Simulation summary

With HSEsol, we obtain for GeS₃Tl₂ in No. 2 a formation enthalpy of -0.44 eV per atom.